DFT results

Compound  Case  Theory  Remark  Result
hydroxylated (0001) slab of hexagonal La$_2$O$_3$ (OH coverage: 10.0 nm⁻²)  O atom (in C4H13N2OZr; bonded to H and Zr; accepting an H bond from O) of the adsorbed product of the step O-Zr(NMe2)3* + H2O → O-Zr(NMe2)2(OH)* + HNMe2 (earlier: Zr(NMe2)4 binds at O-H and loses NMe2 as HNMe2), at a coverage of 0.83/nm²  PBEsol ΔSCF on r2SCAN+rVV10 geometries  its lab check passed, but had no case like this; one of several forms of this termination; the surface is metastable, as it has a lower form; the product may have lower forms; a little less sure, as it converged slowly  O 1s BE (vs. E$_{vac}$ of the adsorbate-free surface, one-point calibration to experiment) 534.33 eV
α-cristobalite SiO$_2$(101) surface with 4.9 single silanol groups per nm²  surface O atom (bonded to Si, and to Fe of the adsorbate; accepting an H bond from O; 0.5 Å below the adsorbate-free surface's top heavy atom) beside the adsorbed product of the step O-Fe(C5H5)* + O3 → O-Fe(C5H5O3)* (earlier: FeCp2 binds at O-H and loses Cp as CpH), at a coverage of 0.61/nm²  r2SCAN ΔSCF on r2SCAN+rVV10 geometries  its lab check passed, but had no case like this; the product may have lower forms; less sure, as electrons probably drifted into a level that the hole pulls down  O 1s BE (vs. E$_{vac}$ of the adsorbate-free surface, one-point calibration to experiment) 536.19 eV; ΔE$_B$(O 1s) relative to the substrate line -1.78 eV; final-state relaxation term in BE(O 1s) − BE(substrate O 1s) -0.76 eV
hydroxylated monoclinic ZrO2(001), with 7.5 bridging OH per nm²  surface O atom (bonded to H and 2 Zr, and to Zr of the adsorbate; level with the adsorbate-free surface's top heavy atom) beside the adsorbed product of the step O-H* + Zr(NMe2)4 → O-Zr(NMe2)3* + HNMe2, coverage 0.93 per nm²  r2SCAN ΔSCF on r2SCAN+rVV10 geometries  its lab check passed, but had no case like this; the product may have lower forms  O 1s BE (vs. E$_{vac}$ of the adsorbate-free surface, one-point calibration to experiment) 536.86 eV; ΔE$_B$(O 1s) relative to the substrate line 1.84 eV; initial-state term of ΔE$_B$(O 1s) relative to the substrate line 0.83 eV; final-state relaxation term in BE(O 1s) − BE(substrate O 1s) 1.01 eV
hydroxylated ZnO(10$\bar{1}$0) surface of wurtzite with 3.0 terminal OH, 3.0 bridging OH and 3.0 H$_2$O molecules per nm²  surface O atom (bonded to H and Zn, and to In of the adsorbate; accepting an H bond from O; 0.1 Å above the adsorbate-free surface's top heavy atom) beside the adsorbed product of the step O-H* + InMe3 → O-InMe2* + CH4, at a coverage of 0.75/nm²  PBEsol ΔSCF on r2SCAN+rVV10 geometries  its lab check passed, but had no case like this; the product may have lower forms  O 1s BE (vs. E$_{vac}$ of the adsorbate-free surface, one-point calibration to experiment) 536.52 eV; ΔE$_B$(O 1s) relative to the substrate line 1.47 eV
bare alpha-Al$_2$O$_3$ (0001)  surface O atom (bonded to 3 Al, and to S of the adsorbate; level with the adsorbate-free surface's top heavy atom) beside intact adsorbed SF4, at a coverage of 0.73/nm²  r2SCAN ΔSCF on r2SCAN+rVV10 geometries  its lab check passed, but had no case like this; partly dissociated, with a bond stretched by over 18%; at best metastable, as a reacted form is lower  O 1s BE (vs. E$_{vac}$ of the adsorbate-free surface, one-point calibration to experiment) 536.51 eV; ΔE$_B$(O 1s) relative to the substrate line 1.17 eV; initial-state term of ΔE$_B$(O 1s) relative to the substrate line 1.45 eV; final-state relaxation term in BE(O 1s) − BE(substrate O 1s) -0.28 eV
HfO$_2$(001) (monoclinic, clean surface)  surface O atom (bonded to 2 Hf, and to Si of the adsorbate; 0.1 Å above the adsorbate-free surface's top heavy atom) beside reacted SiHMe3 (split into C3H9Si (on Hf and O) and H (on Hf)), at a coverage of 0.95/nm²  PBEsol ΔSCF on r2SCAN+rVV10 geometries  its lab check passed, but had no case like this; the surface is metastable, as it has a lower form; other products may be lower  O 1s BE (vs. E$_{vac}$ of the adsorbate-free surface, one-point calibration to experiment) 537.02 eV; ΔE$_B$(O 1s) relative to the substrate line 0.84 eV
clean β-Si$_3$N$_4$(0001) surface  O atom (bonded to C; O-C 1.13 Å) of intact adsorbed Mo(CO)6, at a coverage of 0.67/nm²  r2SCAN ΔSCF on r2SCAN+rVV10 geometries  its lab check passed, but had no case like this; the surface is metastable, as it has a lower form; at best metastable, as a reacted form is lower; less sure, as electrons probably drifted into a level that the hole pulls down  O 1s BE (vs. E$_{vac}$ of the adsorbate-free surface, one-point calibration to experiment) 539.81 eV